Computed values

formula & space group & system & method & remark & result \\
\hline
a-SiO$_2$ with an OH site density of 4.1 sites/nm² & - & reaction OH* + PhPO3H2 → C6H6O3P* + H2O (PhPO3H2 = phenylphosphonic acid), supercell area 1.45 nm², p$_{gas}$ = 10 Pa & transition-state theory on HSE06-D3(BJ)//r²SCAN+rVV10 & r2SCAN+rVV10 missed its lab check on sticking probabilities; one patch of a glass that a learned potential made; the slab has a lower form & log10 of net reaction events per site per second at 150 °C, disregarding competing reactions 2.5; log10 of net reaction events per site per second at 250 °C, disregarding competing reactions 4.0; log10 of net reaction events per site per second at 350 °C, disregarding competing reactions 4.0; log10 of net reaction events per site per second at 450 °C, disregarding competing reactions 3.2 \\
capture of a free electron by vapor-phase SnF$_4$(OH$_2$) with dissociation to SnF$_4$⁻ + H$_2$O & - & - & B2GP-PLYP-D3(BJ)//ωB97X-D3(BJ) & not checked against measurements & thermochemical threshold E$_{th}$(0 K) -1.77 eV \\
clean m-HfO$_2$(001) & - & etch step Cl2(g) → Cl (on 1 Hf and 1 O) + Cl (on 2 Hf) (Cl2 breaking its Cl-Cl bond), surface area of 1.06 nm² per cell & ωB97M-V//r²SCAN+rVV10 & not checked against measurements; a barrierless path may exist; a higher saddle may lie on the way; the saddle covers only a later part of the step; the saddle covers only part of the step; the saddle may be that of another motion; the surface is metastable, as it has a lower form & E$_b$,rev 0.44 eV \\
otherwise H-covered Si(001)-2×1 with unrebonded SB steps & - & reaction CH3* + H* → CH4(g) (recombinative desorption) at two neighbouring atoms of a step's edge (Ge-CH3 and Ge-H), 4.73 nm² cell & transition-state theory on HSE06-D3(BJ)//r²SCAN+rVV10 with a CCSD(T) cluster correction & r2SCAN+rVV10 missed its lab check on barriers; a spin crossing wasn't calculated; a state with two lone dangling bonds may have a lower, spin-polarized form & log10 of k in 1/s for the activated step at a temperature of 400 °C -7.6; log10 of k in 1/s for the activated step at a temperature of 600 °C -2.9; log10 of k in 1/s for the activated step at a temperature of 800 °C 0.1; log10 of k in 1/s for the activated step at a temperature of 1000 °C 2.1 \\
Gd-doped tetragonal (P42/nmc) Hf$_{0.5}$Zr$_{0.5}$O$_2$ with Gd on 6.25% of cation sites and compensating vacancies on 1.56% of O sites & - & on a (001) polar-phase template at +3% epitaxial strain, in its own energetically favored orientation, one Hf$_{15}$Zr$_{15}$Gd$_2$O$_{63}$ quasirandom configuration & DFT (LDA) & the same calculation in r2SCAN+rVV10 missed its lab check; the tetragonal cell is distorted, and is tetragonal only on average & energy above the polar Pca2_1 film 50.3 meV per formula unit \\
AlClI$_3$ on Al-terminated Al$_3$Ta(110) & - & - & rev-vdW-DF2 & this method missed its lab check; a bond is so stretched that an adsorbate may be little more than its pieces & reaction energy to form it from solid aluminum and gaseous HCl, HI and H$_2$ -6.42 eV \\
the third transition state in the aqueous cleavage of the Si-Si bond of Si(OH)F-Si on an edge of a ten-atom cage cut from silicon and capped with H, as on a (100) face (a cluster model of silicon) by OH⁻ & - & 3 further explicit waters, etchant at 1 mol/L, associative path; at this point: H transfer & B3LYP-D4/C-PCM & - & internuclear distance of the scissile Si–Si bond to the leaving group 4.227 Å; abs(ν$_{imag}$) 1281 1/cm \\
reaction Al(N(CH3)2)3* + Co(tmeda)Cl2* → Al(N(CH3)2)3Cl* + Co(tmeda)Cl* on Al/Co-terminated CoAl(110) & - & tmeda: tetramethylethylenediamine & harmonic transition-state theory on rev-vdW-DF2 & this method missed its lab check on barriers; close to its periodic image, so may depend on the cell's size; the barrier may be far too high, as the path may not begin at the reactant's lowest pose; no saddle, as the path falls straight to the products & 200 °C forward rate constant per site at unit coverages, log10(k/s⁻¹) 1.4; 300 °C forward rate constant per site at unit coverages, log10(k/s⁻¹) 3.0; 400 °C forward rate constant per site at unit coverages, log10(k/s⁻¹) 4.1; 300 °C reverse rate constant per site at unit coverages, log10(k/s⁻¹) 2.1 \\
Mo(110), with half a layer of O in threefold hollows (2×1) & - & Cl atom (bonded to 3 Mo of the surface) of reacted TaCl5 (split into Cl4Ta (on Mo and O) and Cl (on Mo)), coverage 0.89 per nm² & PBEsol ΔSCF on r²SCAN+rVV10 geometries & not checked against measurements; other products may be lower & core-level shift (CLS) of Cl 2p3/2, after addition of the surface's pre-adsorption work function, with respect to the mean over the distinct Cl atoms bound to Ta in the free TaCl$_5$ molecule -1.80 eV \\
V_O near the interface of Al$_2$O$_3$ with cation-terminated In$_{0.5}$Ga$_{0.5}$As(001) & - & 4.5 Å into the amorphous Al2O3 from interface 2, the lower cation-terminated (001) face of In0.5Ga0.5As against Al2O3, at a site bonded to 3 Al & DFT-HSE06 & one site in one model; one charge is only metastable; this method missed its lab check & thermodynamic charge-state transition energy (+1/0) from the valence band top of In$_{0.5}$Ga$_{0.5}$As 1.97 eV; thermodynamic transition level (+1/0), energy below the conduction band edge of In$_{0.5}$Ga$_{0.5}$As -1.45 eV; +1/0 trap level above the valence band edge of amorphous Al$_2$O$_3$ 4.09 eV; energy from the +1/0 transition level up to the amorphous Al$_2$O$_3$ CBM 1.35 eV \\
H interstitial in amorphous In-Ga-O (In:Ga = 3:1) & - & E$_F$ at CBM, ½H$_2$ as reference state, 180-atom structure no. 3 & HSE06 (relaxed in HSE06) & a learned potential made the glass; not checked against measurements & min. E$_f$ over sites (charge state +1) -1.33 eV; formation energy of the charge -1 defect at its most stable site, with only hydrides counted in the -1 state 1.18 eV; minimum formation energy across sites in the -1 charge state (O–H configuration with two electrons trapped nearby) 0.62 eV \\
4H-SiC & #186 & substitutional boron on the carbon site ($\mathrm{B_{C}}$), 4H polytype, quasi-cubic C site, q = 0, spin moment 1 μ$_B$ & DFT-HSE06 & rough, as its electronic state depends on the k-points & shortest B–Si interatomic distance 1.92 Å; B–Si distance (2nd to 3rd nearest Si atoms) 1.94 Å; distance between B and its 4th closest Si neighbour 1.96 Å \\
short-circuited SrRuO$_3$/PbTiO$_3$/SrRuO$_3$ (001) capacitor with a tetragonal P4mm film and RuO$_2$-terminated electrodes & - & 17 cation planes thick, ending in PbO, cubic perovskite SrRuO3 strained to fit the film, abrupt single-domain model, with Sr in place of all the outermost cations at its top interface, polarized away from the top interface & LDA on r²SCAN+rVV10 geometries & not checked against measurements; sensitive to spin; a band edge is near the Fermi level in r2SCAN+rVV10, so carriers may spill into the film; a band edge is near the Fermi level in r2SCAN+rVV10, so carriers may spill into the film in the reference capacitor & top-interface CBO shift from the stoichiometric-interface value 0.27 eV \\
Al$_2$O$_3$ film on the Al$_{0.25}$Ga$_{0.75}$N(0001) substrate & - & N atom (bonded to 3 Al at 1.91 to 1.95 Å and 1 Ga at 1.97 Å; 3.5 Å into the Al0.25Ga0.75N from the interface at the N face (000-1) of Al0.25Ga0.75N) in a stack & DFT-HSE06 & one small model of the interface; the glass has partly ordered & q$_{IAO}$(N) in the ground state -1.01 e \\
hydrogenated amorphous silicon nitride (SiN:H) with 20% H (modelled as Si44N62H26) & - & one H2 molecule, at one cell's bottleneck, in a ring of 6 Si and 6 N atoms, centred 1.23 Å from the nearest atom of the undisturbed glass, closest contact H to H 1.65 Å & r²SCAN+rVV10 & the glass is a bond-switching model & hopping distance for the barrier crossing 3.8 Å; largest shift in position of a glass atom from before to after the hop 0.3 Å; saddle-point energy of that single hop relative to its higher-energy endpoint (lower-precision settings) 0.59 eV; hopping barrier for that one jump from its deeper minimum, using coarser settings 1.62 eV \\
interstitial H in a-InGaZnO$_4$ at a reduced density of 5.53 g/cm³ & - & S2 (168-atom structural model) & DD-PBE0 + transition-state theory with r²SCAN prefactors & a learned potential made the glass; the activation energy is too high, to judge by measurements; the highest saddle's energy is only estimated & activation energy for defect diffusion (charge +1, 100–400 °C) 1.36 eV; log10 of the diffusion pre-exponential factor D$_0$ in cm²/s, charge state +1, 100 to 400 °C -1.0 \\
S-substitutional Ge in freestanding ML 1T-SnS$_2$ & - & - & rev-vdW-DF2 & such values missed their lab check & double acceptor level (2−/1−) above E$_v$ 1.90 eV; double acceptor level (2−/1−) below E$_c$ -0.42 eV; (-1/-2) charge transition level relative to the vacuum level -5.04 eV \\
gas-phase dissociative electron attachment e⁻ + Ru(dmpd) → Ru⁻ + dmpd & - & dmpd: 2,4-dimethylpentadienyl & B2GP-PLYP-D3(BJ)//ωB97X-D3(BJ) & not checked against measurements; an atom's spin-orbit lowering may be too small; spin-contaminated & thermochemical threshold E$_{th}$(0 K) 2.50 eV \\
a-In–Ga–Zn–O with cation ratio In:Ga:Zn = 1:3:2 & - & O atom (bonded to 3 Ga; 2.92 Å from the defect) at interstitial H (charge -1; as a hydroxyl; nearest metals Ga at 2.5 Å, Zn at 2.5 Å, Ga at 2.6 Å, In at 3.0 Å and Zn at 3.4 Å) & DFT-r2SCAN & such values missed their lab check; a learned potential made the glass; metals trap two of the electrons, and in HSE06 such forms are almost never as stable as charge +1 & ¹⁷O QCC (C_Q) 5.37 MHz; quadrupolar asymmetry parameter η$_Q$ 0.34 \\
gas-phase reaction Ta(NtBu)(NEt2)3 → Ta(NtBu)(NEt2)2 + NEt2 & - & - & PBE0-D3(BJ) & not checked against measurements & DH_298 (bond dissociation enthalpy) 366.9 kJ mol⁻¹; reaction entropy at 298 K and 1 bar 212 J/(mol K) \\
clean W(110) surface & - & inhibitor layer of (dimethylamino)dimethyl(octyl)silane (bound by SiMe2(nOct)(NMe2) → SiC11H26N* + CH3*), A = 1.48 nm² per cell & RPBE//r²SCAN+rVV10 & r2SCAN+rVV10 missed its lab check on layers' densities and losses; this form may be reached only by further steps & saturation coverage, until sites run out or further molecules gain over 1.6 eV less than the first 1.3 molecules per nm² \\
Cu & #225 & substitutional Zn solute on the Cu site at a coherent (111) twin boundary & PBEsol on r²SCAN geometries & not checked against measurements & ΔE$_{seg}$ (site adjacent to the fault plane, nearest position, negative = segregation favored) -0.023 eV \\
product complex (PC) for the abstraction WCl$_6$(g) + CH$_3$(g) → WCl$_5$(g) + CH$_3$Cl(g) & - & spin-1/2 state & ωB97X-D3(BJ) & - & tungsten–chlorine distance for the bond that the reaction cleaves 2.67 Å; Mayer bond order of the reaction's scissile W–Cl bond 0.37; separation of the carbon and chlorine atoms between which the reaction forms a bond 1.78 Å; C-Cl Mayer bond order (bond formed by the reaction) 0.91 \\
gas-phase dissociation MoCl3(OEt)⁻ → MoCl2(OEt)⁻ + Cl & - & - & ωB97M-V//ωB97X-D3(BJ) & not checked against measurements & energy change on dissociation at 0 K 4.09 eV \\
bare (0001) surface of α-Al$_2$O$_3$ & - & C atom (bonded to 4 F) of intact adsorbed CF4, 0.73 nm⁻² coverage & r²SCAN+rVV10 & - & distance from C to its nearest bonded F neighbour 1.30 Å; longest C–F bond length 1.40 Å; vertical distance above the highest heavy atom of the adsorbate-free surface 2.9 Å \\
isolated neutral Cl–Pt atom pair & - & pair energy minus the sum of the isolated-atom energies, lowest state found & scalar-relativistic LDA & not checked against measurements & V(r = 0.3 Å) 7698.9 eV; V(r = 0.35 Å) 5164.4 eV; V(r = 0.4 Å) 3574.6 eV; V(r = 0.45 Å) 2523.5 eV; V(r = 0.5 Å) 1820.7 eV; V(r = 0.6 Å) 1012.0 eV \\
a-In–Ga–Zn–O with cation ratio In:Ga:Zn = 1:1:2 & - & Ga atom (bonded to 4 O; 3.88 Å from the defect) at an O vacancy (charge +2; the missing O was bonded to 1 In, 1 Ga and 2 Zn; nearest metals Zn at 1.7 Å, In at 2.3 Å, Ga at 2.5 Å, Zn at 3.1 Å and Zn at 3.3 Å) & LAK on r²SCAN geometries & such values missed their lab check; a learned potential made the glass; includes a lasting rearrangement of the glass & gallium-71 quadrupolar coupling C_Q -11.7 MHz \\
O diffusion into the Co/Si-terminated CoSi(100) surface & - & 1.3 × 10¹⁴ O atoms/cm², from the preferred adsorption site to the preferred site up to 2.15 Å below the surface & RPBE on rescaled rev-vdW-DF2 geometries & not checked against measurements & overall classical barrier height (ZPE excluded) 3.20 eV \\
a-In–Ga–Zn–O with cation ratio In:Ga:Zn = 1:4:1 & - & Ga atom (bonded to 4 O; 3.26 Å from the defect) at interstitial H (charge -1; as a hydroxyl; nearest metals Ga at 2.4 Å, Zn at 2.5 Å, Zn at 2.5 Å, Ga at 2.8 Å and In at 3.0 Å) & HSE06 on r²SCAN geometries & such values missed their lab check; a learned potential made the glass; it may ionize in a larger cell; metals trap two of the electrons, and in HSE06 such forms are almost never as stable as charge +1 & gallium-71 quadrupolar coupling C_Q 24.9 MHz \\
vapor-phase elimination of atomic I from ScCl$_2$I to give ScCl$_2$ & - & - & CCSD(T)//ωB97X-D3(BJ) & not checked against measurements & 0 K bond dissociation energy 3.93 eV \\
a Ge dangling bond (backed by three Si) near the interface of SiO2 on relaxed Si0.75Ge0.25(001) & - & 0.6 Å into the Si0.75Ge0.25 from interface 2 & DFT-r2SCAN & one site in one model; shallow levels aren't counted & thermodynamically stable charge state for E$_F$ at the Si$_{0.75}$Ge$_{0.25}$ valence band maximum 0.00 e; q (E$_F$ at Si$_{0.75}$Ge$_{0.25}$ CBM) -1 e \\
an isolated pair of neutral Cu and Ba atoms & - & lowest electronic state found & scalar-relativistic r²SCAN & - & splitting between the two lowest-energy electron configurations found (R = 1.6 Å) 0.33 eV; splitting between the two lowest-energy electron configurations found (R = 1.8 Å) 0.30 eV; splitting between the two lowest-energy electron configurations found (R = 2 Å) 0.04 eV; splitting between the two lowest-energy electron configurations found (R = 2.2 Å) 0.21 eV; splitting between the two lowest-energy electron configurations found (R = 2.4 Å) 0.42 eV \\